Calculated properties

intermetallic Ca₅PdAg₄ (P4/mmm) / DFT-PBEsol / volume: 23.4 Å³/atom
intermetallic Hf₆PtIn₂ (P-62m), neutral antisite Hf on the In sublattice, vs. pure elements, 27 atoms/cell / optB88-vdW (remark: doubtful: it includes the strain energy of another functional's geometry) / defect formation energy: 0.41 eV
In6TiGa11Sb18 (P1) / r2SCAN+D3(BJ) / calculated widest gap near the Fermi level: 0.276 eV / calculated gap between filled and empty levels: 0.276 eV
V₂S (vanadium sulfide) (P4/nmm), 2D sheet, 2-layer slab / r2SCAN+D3(BJ) / density of states within about 0.2 eV of the Fermi level: 0.701 states/eV per atom
RbNa2SbO4 (I-42m) / MACE-MPA-0 (machine-learned potential) / shear modulus (Hill average): 16.80 GPa / Young's modulus (Hill average): 43.43 GPa / elastic constant C11: 77.80 GPa / elastic constant C12: 23.92 GPa / elastic constant C13: 26.87 GPa / elastic constant C33: 32.88 GPa
(100) intermetallic Ni₂AuIn₂ surface (P4/mbm), 3.4 Å thick film / r2SCAN+rVV10 / work function: 4.23 eV
MnAl6 (Cmcm), Ni substituting for Al (site 1 of 3), 1 in 24 / DFT-HSE06 / density of states within about 0.4 eV of the Fermi level: 0.265 states/eV per atom
CoAuIn3 (P3m1), Pb substituting for In (9-fold site), 1 in 18 / r2SCAN+SOC / density of states within about 0.4 eV of the Fermi level: 0.372 states/eV per atom
ScIn₄AlN₆ (scandium indium aluminum nitride) (P3m1), In-site Ga (site 3 of 4), site fraction 1/16 / HISS / calculated widest gap near the Fermi level: 2.470 eV / calculated gap between filled and empty levels: 2.470 eV
(10-10) intermetallic Sc₄Rh₂CuZn surface (R-3m), 3.9 Å thick film / r2SCAN+rVV10 (remark: doubtful: it includes the strain energy of another functional's geometry) / surface energy: 1.72 J/m2
NaLiMn2Cl6 (R3) / r2SCAN+rVV10 (remark: doubtful) / mean electron mass: 4.07 m_e
ordered SnS₀.₇₅Se₁.₂₅ (P3m1), Se-site I (site 2 of 5), site fraction 1/15 / HSE06+D3(BJ) (remark: doubtful) / calculated widest gap near the Fermi level: 1.208 eV
(100) Ga2 In3 Se2 Te3 surface (I4/mmm), 4.2 Å thick film / DFT-HSE06 (remark: doubtful: it includes the strain energy of another functional's geometry) / surface energy: 0.07 J/m2
(010) Hg1 S1 Se2 Zn2 surface (Cm), 8.0 Å thick film / DFT (LDA) / electron affinity: 4.59 eV
Y₂Pd₃RhGe₄ (yttrium palladium rhodium germanide) (P-4m2), neutral Pd vacancy defect (5-fold site), vs. pure elements, 40 atoms/cell / DFT-r2SCAN / defect formation energy: 1.46 eV
Ni2Ge (P63/mmc), Sc substituting for Ge, 1 in 12 / DFT-r2SCAN / lattice constant a: 4.004 Å / lattice constant c: 5.038 Å / mean distance from the doped site to its 11 nearest neighbours: 2.595 Å / change in volume per atom: 1.300 %